{"compound": "a-Si3N4 with 4.3 NH2/nm² and 4.3 NH/nm²", "system": "reaction NH2* + APTES → C9H22NO3Si* + NH3 (APTES = (3-aminopropyl)triethoxysilane), 1.16 nm² surface unit cell, gas-phase pressure of 10 Pa", "method": "transition-state theory on optB88-vdW//r2SCAN+rVV10", "remark": "r2SCAN+rVV10 missed its lab check on sticking probabilities; crowded by its periodic images; its edge-sharing tetrahedra may be unusually reactive; one patch of a glass that a learned potential made; the slab has a lower form; with estimated vibrations", "log10 of the net rate per site in s⁻¹, ignoring competing reactions (150 °C)": -5.0, "log10 of the net rate per site in s⁻¹, ignoring competing reactions (250 °C)": -4.0, "log10 of the net rate per site in s⁻¹, ignoring competing reactions (350 °C)": -3.8, "log10 of the net rate per site in s⁻¹, ignoring competing reactions (450 °C)": -3.7}
{"compound": "methyl-functionalized amorphous SiO2 (model of SiOCH) with 2.8 Si-CH3/nm² and 1.4 OH/nm²", "system": "reaction BuSH → SBu* + H* (by S-H scission, opening one of the surface's Si-O bonds; BuSH = butanethiol), 1.45 nm² surface unit cell, gas-phase pressure of 10 Pa", "method": "transition-state theory on rev-vdW-DF2//r2SCAN+rVV10", "remark": "this method missed its lab check on sticking probabilities; one patch of a glass that a learned potential made; the product can fall back, so it assumes a further step that takes 1 s; the slab may have a lower form", "log10 of the net rate per site in s⁻¹, ignoring competing reactions (150 °C)": -12.9, "log10 of the net rate per site in s⁻¹, ignoring competing reactions (250 °C)": -13.1, "log10 of the net rate per site in s⁻¹, ignoring competing reactions (350 °C)": -13.3, "log10 of the net rate per site in s⁻¹, ignoring competing reactions (450 °C)": -13.3}
{"compound": "amorphous HfO2 with 6.7 OH/nm²", "system": "reaction O-[C3H9Si]* + HfCl4 → O-HfCl3* + [C3H9Si]Cl at a full inhibitor layer of (dimethylamino)trimethylsilane (bound by SiMe3(NMe2) + H* → SiC3H9* + C2H7N; 2.5 per nm²), less one molecule per cell,, 1.19 nm² surface unit cell, gas-phase pressure of 10 Pa", "method": "transition-state theory on rev-vdW-DF2//r2SCAN+rVV10", "remark": "not checked against measurements; one patch of a glass that a learned potential made; with estimated vibrations", "log10 of the net rate per site in s⁻¹, ignoring competing reactions (150 °C)": -13.2, "log10 of the net rate per site in s⁻¹, ignoring competing reactions (250 °C)": -8.2, "log10 of the net rate per site in s⁻¹, ignoring competing reactions (350 °C)": -4.7}
{"compound": "bare (0001) face of ruthenium", "system": "reaction Ru(dmbd)(CO)3 → C9H9O3Ru* + H* (by C-H scission; Ru(dmbd)(CO)3 = tricarbonyl(2,3-dimethylbutadiene)ruthenium) at a full inhibitor layer of aniline (bound by aniline → C6H6N* + ½ H2; 1.9 per nm²), 1.57 nm² surface unit cell, gas-phase pressure of 10 Pa", "method": "transition-state theory on optB88-vdW//r2SCAN+rVV10", "remark": "not checked against measurements; an unconfirmed saddle; other bonds change too; with estimated vibrations", "log10 of the net rate per site in s⁻¹, ignoring competing reactions (150 °C)": 4.2, "log10 of the net rate per site in s⁻¹, ignoring competing reactions (250 °C)": 4.1, "log10 of the net rate per site in s⁻¹, ignoring competing reactions (350 °C)": 4.1}